DFT results

rhombohedral WTe₃Se₈ [R-3m, no. 166], at 1 GPa
functional: SCAN+rVV10
remark: doubtful
density of states within about 0.4 eV of the Fermi energy: 0.359 states/eV per atom

Re3SnS6Se2 [P3m1]
functional: r²SCAN+D3(BJ)-ATM+SOC
density of states within about 0.4 eV of the Fermi energy: 0.477 states/eV per atom

hexagonal ZrTiN₂ (zirconium titanium nitride) [P-6, no. 174]
functional: DFT (r2SCAN)
density of states within about 0.4 eV of the Fermi energy: 0.564 states/eV per atom

monoclinic Ta₄P₄TeSe₃ [C2, no. 5]
functional: DFT (r2SCAN)
density of states within about 0.4 eV of the Fermi energy: 0.373 states/eV per atom
largest normal-mode wavenumber at the simulation cell's Brillouin-zone center: 343.9 1/cm
mixing enthalpy with respect to Immm TaPSe and Immm TaPTe: 19.78 meV per atom

PtNiSi [P4/nmm]
functional: DFT (PBEsol)
density of states within about 0.4 eV of the Fermi energy: 0.169 states/eV per atom

Pd5Sn7 [I4mm]
functional: vdW-DF
density of states within about 0.4 eV of the Fermi energy: 0.389 states/eV per atom

Ti8CuAgZn2 [I4/mmm]
functional: DFT (LDA)
density of states within about 0.4 eV of the Fermi energy: 0.887 states/eV per atom

rhombohedral discandium carbide (Sc₂C) [R-3m, no. 166]
functional: DFT (r2SCAN)
density of states within about 0.4 eV of the Fermi energy: 0.619 states/eV per atom

hexagonal TaNbN₂ (tantalum niobium nitride) [P-6, no. 174]
functional: DFT (LDA)
density of states within about 0.4 eV of the Fermi energy: 0.167 states/eV per atom

tetragonal Ta₂TiC₃ (tantalum titanium carbide) [P4/nmm, no. 129]
functional: WC
density of states within about 0.4 eV of the Fermi energy: 0.296 states/eV per atom

tetragonal Sr₃Sc₂O₇ (strontium scandium oxide) [I4/mmm, no. 139]
functional: DFT (PBEsol)
density of states within about 0.4 eV of the Fermi energy: 0.889 states/eV per atom
Voigt–Reuss–Hill shear modulus: 51.19 GPa
Young's modulus (Voigt–Reuss–Hill average): 133.7 GPa
elastic modulus C11: 229.7 GPa
elastic modulus C12: 47.70 GPa
elastic modulus C13: 64.26 GPa

monoclinic Sr₄RuN₄ (strontium ruthenium nitride) [C2/c, no. 15]
functional: r²SCAN+SOC
density of states within about 0.4 eV of the Fermi energy: 0.407 states/eV per atom

Si2SnGe [Fmm2]
functional: DFT (PBEsol)
density of states within about 0.4 eV of the Fermi energy: 0.077 states/eV per atom
largest normal-mode wavenumber at the simulation cell's Brillouin-zone center: 449.4 1/cm

cubic intermetallic Au₄In₇Sn [P-43m, no. 215]
functional: MS-PBEl
remark: doubtful
density of states within about 0.4 eV of the Fermi energy: 0.313 states/eV per atom

monoclinic W₂S₃O₃ [C2/m, no. 12]
functional: DFT (LDA)
density of states within about 0.4 eV of the Fermi energy: 0.160 states/eV per atom

tetragonal intermetallic TaSn₂ [I4/mcm, no. 140]
functional: hybrid DFT (HSE06)
density of states within about 0.4 eV of the Fermi energy: 0.451 states/eV per atom

monoclinic HfTaSe₄ (hafnium tantalum selenide) [C2/m, no. 12]
functional: MS0
density of states within about 0.4 eV of the Fermi energy: 0.338 states/eV per atom

triclinic SrCaSb₄ (strontium calcium antimonide) [P-1, no. 2]
functional: DFT (PBEsol)
density of states within about 0.4 eV of the Fermi energy: 0.315 states/eV per atom
Voigt–Reuss–Hill shear modulus: 20.82 GPa
Young's modulus (Voigt–Reuss–Hill average): 51.93 GPa
largest normal-mode wavenumber at the simulation cell's Brillouin-zone center: 175.3 1/cm
mixing enthalpy with respect to P21/m SrSb₂ and P21/m CaSb₂: 9.140 meV per atom
VRH Poisson's ratio: 0.247

Ni8Al3C [P422]
functional: DFT (LDA)
density of states within about 0.4 eV of the Fermi energy: 0.676 states/eV per atom

orthorhombic intermetallic SrPtGaSn₂ [Fmm2, no. 42]
functional: DFT (PBEsol)
density of states within about 0.4 eV of the Fermi energy: 0.338 states/eV per atom
largest normal-mode wavenumber at the simulation cell's Brillouin-zone center: 221.9 1/cm

cubic intermetallic HfZn [Pm-3m, no. 221]
functional: hybrid DFT (HSE06)
density of states within about 0.4 eV of the Fermi energy: 0.307 states/eV per atom
largest normal-mode wavenumber at the simulation cell's Brillouin-zone center: 216.0 1/cm

orthorhombic Ba₂In₆BiSb (barium indium bismuth antimonide) [Amm2, no. 38]
functional: DFT (LDA)
density of states within about 0.4 eV of the Fermi energy: 0.466 states/eV per atom

tetragonal intermetallic Co₃RuAl₂ [P4mm, no. 99]
functional: DFT (PBEsol)
density of states within about 0.4 eV of the Fermi energy: 0.941 states/eV per atom
spin polarization ratio near the Fermi energy: -39.80 %
largest normal-mode wavenumber at the simulation cell's Brillouin-zone center: 379.3 1/cm
maximum spin magnetic moment on a single atom: 1.431 μB

trigonal Tl₃In₅S₄ (thallium indium sulfide) [P3m1, no. 156]
functional: DFT (LDA)
density of states within about 0.4 eV of the Fermi energy: 0.232 states/eV per atom